* TaVCrC (P-3m1): LDA cell length a 2.934 Å, lattice constant c 12.57 Å, volumetric mass density 10.49 g/cc, average distance from each atom to its closest neighbor 2.188 Å
* ordered Si2.5Ge0.5C2 (R3m): rev-vdW-DF2 cell length a 3.059 Å, lattice constant c 46.70 Å, volumetric mass density 3.437 g/cc, average distance from each atom to its closest neighbor 1.945 Å
* ZnSiO3 (Ibam): PBEsol cell length a 9.353 Å, b-axis lattice constant 10.91 Å, lattice constant c 5.488 Å, volumetric mass density 3.355 g/cc, average distance from each atom to its closest neighbor 1.689 Å, shortest Si–X distance (X in the first shell) 1.626 Å; vs experiment: ZnSiO3 (amorphous): density 3.86 g/cm³ (glass)
* ordered W0.5Mo0.5N (P3m1), -1.5% biaxial strain in the (0001) plane: PBEsol cell length a 2.862 Å, lattice constant c 6.387 Å, volumetric mass density 11.28 g/cc, average distance from each atom to its closest neighbor 1.986 Å, shortest N–X distance (X in the first shell) 1.981 Å, maximum first-shell bond length around nitrogen 2.055 Å
* Mg2PdAg (P4/mmm), +2.4% biaxial strain in the (110) plane: PBE cell length a 3.240 Å, lattice constant c 6.802 Å, volumetric mass density 6.118 g/cc, average distance from each atom to its closest neighbor 2.777 Å, shortest Mg–X distance (X in the first shell) 2.740 Å, maximum first-shell bond length around magnesium 3.645 Å
* ordered In0.5Ga1.5O3 (Cm), +4.5% biaxial strain in the (001) plane: PBE cell length a 13.38 Å, b-axis lattice constant 3.320 Å, lattice constant c 5.892 Å, volumetric mass density 5.487 g/cc, average distance from each atom to its closest neighbor 1.929 Å, shortest Ga–X distance (X in the first shell) 1.843 Å
* Na4MgAu (I422), +3% biaxial strain in the (110) plane: PBEsol cell length a 7.878 Å, lattice constant c 5.558 Å, volumetric mass density 3.019 g/cc, average distance from each atom to its closest neighbor 3.098 Å, shortest Mg–X distance (X in the first shell) 2.779 Å, maximum first-shell bond length around magnesium 2.779 Å
* TaVS5 (I4mm), at 0.5 GPa: PBE cell length a 6.322 Å, lattice constant c 11.10 Å, volumetric mass density 2.935 g/cc, average distance from each atom to its closest neighbor 2.233 Å, shortest V–X distance (X in the first shell) 2.183 Å, maximum first-shell bond length around vanadium 2.252 Å